Simulation summary

Task: estimate the r2SCAN meta-GGA result for an O atom (bonded to 2 In and 1 Ga; 2.96 Å from the defect) at an O vacancy holding two H (charge 0; as two H on metals; the missing O was bonded to 2 In and 1 Zn; nearest metals In at 2.0 Å, In at 2.1 Å, Zn at 2.2 Å, Ga at 2.9 Å and Zn at 3.3 Å) in amorphous InGaZnO4 (cooled at 3 K/ps) (remark: such values missed their lab check; a learned potential made the glass).
Answer: ¹⁷O NMR quadrupolar coupling parameter C_Q 5.12 MHz and quadrupolar asymmetry 0.34